Computed values

[PW91] trigonal ZrAsBr [P3m1, #156], sheet, 1L: mean electron effective mass = 1.73 m_e
[DFT-PBE] Cd6S4TeSe [C222]: mean electron effective mass = 0.08 m_e
[r2SCAN+D3(BJ)-ATM] trigonal YSc2F9 [P-3m1, #164] (remark: doubtful): mean electron effective mass = 2.20 m_e
[DFT (LDA)] monoclinic ordered In0.75Ga0.25Se0.75S0.25 [Cm, #8], sheet, 1L: mean electron effective mass = 0.20 m_e
[PBE+D3(BJ)] SiS2 [P42/nmc], sheet, 2 layers: mean electron effective mass = 0.27 m_e
[DFT (LDA)] monoclinic ordered CdIn1.5Ga0.5S4 [C2, #5]: mean electron effective mass = 0.18 m_e
[GLLB-SC] monoclinic ordered Mo0.5W0.5S2 [Cm, #8] (remark: doubtful): mean electron effective mass = 0.71 m_e
[DFT (r2SCAN)] monoclinic Ge3Sb2SeS2Te3 [Cm, #8]: mean electron effective mass = 0.17 m_e
[DFT (r2SCAN)] Ba2TiSnO6 [Fm-3m] (remark: doubtful: the result may have an error that comes from the set-up or the analysis): mean electron effective mass = 0.81 m_e
[DFT (LDA)] LaScTaNbO8 [C2] (remark: doubtful): mean electron effective mass = 2.25 m_e
[DFT (r2SCAN)] monoclinic SnPbAl4O8 [Pm, #6]: mean electron effective mass = 0.82 m_e
[vdW-DF] tetragonal PbGeTi2O6 [I4mm, #107] (remark: doubtful): mean electron effective mass = 1.31 m_e
[DFT (r2SCAN)] Cd3SSe2 [Cmc21]: mean electron effective mass = 0.11 m_e
[DFT (r2SCAN)] Ga3Bi3Al2O12 [R3]: mean electron effective mass = 1.66 m_e
[GLLB-SC] monoclinic ordered W0.5Mo0.5SSe [Cm, #8], sheet, 1L: mean electron effective mass = 0.49 m_e
[DFT-PBEsol] trigonal SnGe5C6 [P31m, #157]: mean electron effective mass = 0.34 m_e
[GLLB-SC] Ge4S2SeTe [Pm]: mean electron effective mass = 0.18 m_e
[DFT (r2SCAN)] tetragonal ordered CsCdI2.5Br0.5 [I4/mmm, #139] (remark: doubtful: the gap is so narrow that the bands may be inverted): mean electron effective mass = 0.10 m_e
[DFT (LDA)] hexagonal boron nitride [P-6m2, #187], sheet, number of layers: 4: mean electron effective mass = 0.53 m_e
[PBE+D3(BJ)] rhombohedral lithium aluminum disulfide [R3m, #160]: mean electron effective mass = 0.27 m_e
[optB88-vdW] triclinic ordered Mg0.75Zn0.125Cd0.125S [P-1, #2]: mean electron effective mass = 0.33 m_e
[PBE+D3(BJ)] AgAlCl4 [C2/m], sheet, 2 layers: mean electron effective mass = 0.40 m_e
[DFT (LDA)] GaAl5AsP5 [Pmm2]: mean electron effective mass = 0.31 m_e
[DFT-PBE] tetragonal ordered K0.75Na0.25Ta0.5Nb0.5O3 [P-4m2, #115] (remark: doubtful): mean electron effective mass = 0.41 m_e